According to optB88-vdW//rev-vdW-DF2, Ni(iPr-dad)2 adsorbed on Ni/Si-terminated NiSi(111) precovered with 13.0 Si per nm² (1.54 nm² cell, iPr-dad: 1,4-diisopropyl-1,4-diazabutadiene) (remark: the same calculation in rev-vdW-DF2 missed its lab check on clean surfaces; the search may have missed a lower arrangement of the layer) has an adsorption energy E_ads (negative = bound) of -1.49 eV.

At the RPBE//rev-vdW-DF2 level, surface-bound SiCl2 on silicon-terminated C54-TiSi2(111) (remark: the same calculation in rev-vdW-DF2 missed its lab check) shows an adsorption energy E_ads (negative = bound) of -1.26 eV and a ΔEf (vs. HCl(g), SiH4(g), H2(g)) of -1.34 eV.

At the ωB97M-V//r2SCAN+rVV10 level, O2 on clean β-Si3N4(0001) (adsorbed without dissociation, 0.67/nm²) (remark: not checked against measurements; the surface is metastable, as it has a lower form; at best metastable, as a reacted form is lower in r2SCAN+rVV10) shows an adsorption energy (negative if bound) of -1.24 eV.

At the rev-vdW-DF2//r2SCAN+rVV10 level, BH3 adsorbed on Si(100)-(2×1), with one OH and one H on each dimer, and every OH on the same side of the row (coverage 0.85 per nm², intact) (remark: not checked against measurements; counts from the monomer, though the vapour can be largely dimers) shows an adsorption energy (negative if bound) of -1.13 eV.

According to rev-vdW-DF2//r2SCAN+rVV10, MoCl5 on C(100)-(2×1):H with one H per dimer carbon (adsorbed without dissociation, 0.99/nm²) (remark: not checked against measurements; the gap nearly closes, so it's sensitive to the cell and method) has an adsorption energy (negative if bound) of -0.60 eV.

According to RPBE//rev-vdW-DF2, CH4 adsorbed on the CH3-precovered Al-terminated θ-CuAl2(001) surface (8.2 CH3/nm²) (A = 1.46 nm²) (remark: the same calculation in rev-vdW-DF2 missed its lab check on clean surfaces) has an adsorption energy E_ads (negative = bound) of 0.05 eV and a ΔE_ads relative to the clean surface (positive = weaker adsorption) of 0.00 eV.

According to HSE06-D3//r2SCAN+rVV10, AlCl3 adsorbed on α-cristobalite SiO2(101) with 4.9 F per nm² (adsorbed without dissociation, 0.61/nm²) (remark: not checked against measurements; counts from the monomer, though the vapour can be largely dimers) has an adsorption energy (negative if bound) of -0.75 eV.

According to r2SCAN+rVV10//rev-vdW-DF2, NH3 on the (0001) surface of ruthenium precovered with 9.8 CH species per nm² (A = 1.02 nm²) (remark: the same calculation in rev-vdW-DF2 missed its lab check on clean surfaces) has an adsorption energy E_ads (negative = bound) of -1.18 eV and a ΔE_ads relative to the clean surface (positive = weaker adsorption) of 0.12 eV.

According to rev-vdW-DF2//r2SCAN+rVV10, ZnEt2 adsorbed on a free monolayer of MoS2, with one top S in 16 missing (adsorbed without dissociation, 0.72/nm²) (remark: not checked against measurements) has an adsorption energy (negative if bound) of -0.55 eV.

At the r2SCAN+rVV10 level, H2 on an initially clean (110) surface of RuAl (adsorbed without dissociation, 1.00/nm²) (remark: this method missed its lab check; partly dissociated, with a bond stretched by over 18%) shows an adsorption energy (negative if bound) of -0.94 eV.

According to r2SCAN+rVV10, MeOH adsorbed on hydroxylated anatase TiO2(001), with 4.7 terminal OH per nm² (adsorbed without dissociation, 0.78/nm²) (remark: not checked against measurements; the real surface's reconstruction is left out) has an adsorption energy (negative if bound) of -0.85 eV.

According to HSE06-D3//r2SCAN+rVV10, CO adsorbed on hydroxylated rutile SnO2(110), with 4.7 terminal OH and 4.7 bridging OH per nm² (coverage 0.78 per nm², intact) (remark: not checked against measurements; depends on the slab's thickness) has an adsorption energy (negative if bound) of -0.23 eV.